First-principles data

double perovskite ReZnBa2O6 was studied in MS-B86bl, where its largest spin moment on one atom equals 0.780 μB.